Compound; Symmetry; System; Functional; Remark; top zone-centre optical mode [1/cm]
Zr₂SiAsTe₂; P4̄m2, no. 115; -; HSE06+D3(BJ); without LO-TO splitting; 361
MnNi₃Ga₂; P3̄m1, no. 164; -; r2SCAN; without LO-TO splitting; 265
Y2AuCu3; P4mm; -; PET-OMat-S (machine-learned potential); without LO-TO splitting; 194
NiIn₄; Pm3̄m, no. 221; -; PET-OMat-S (machine-learned potential); without LO-TO splitting; 263
Y4FeRuNi2; I4/mmm; -1.5% biaxial strain in the (110) plane; r2SCAN; without LO-TO splitting; 226
AlIn3GeO8; Cm; -; MACE-MPA-0+D3(BJ) (machine-learned potential); without LO-TO splitting; 725
CsCuS; Cmcm, no. 63; -; PET-OMat-S (machine-learned potential); without LO-TO splitting; 411
Ag2CdThTe4; P2/m; -; PET-MAD-S 1.6 (machine-learned potential); without LO-TO splitting; 146
Ta5V; P-3m1; -; PBEsol; without LO-TO splitting; 195
Pd₂AuCu; P4/mmm, no. 123; -; HSE06; without LO-TO splitting; 206
CaS3; Aea2; on the lattice of SrS3; PBEsol; without LO-TO splitting; 470
GaNbO4; C2/m; -; PET-OMAD-S (machine-learned potential); without LO-TO splitting; 893
HfZrSnS₆; R3, no. 146; under 0.5 GPa pressure; r²SCAN+D3(BJ); without LO-TO splitting; 335
niobium monotelluride (NbTe); P6̄m2, no. 187; -; HSE06; without LO-TO splitting; 244
Cr5Al; P4/mmm; -; r2SCAN; "doubtful; without LO-TO splitting"; 325
SrCuTeF; P4/nmm, no. 129; under uniaxial strain of +1.2% in the [100] direction; r2SCAN; without LO-TO splitting; 270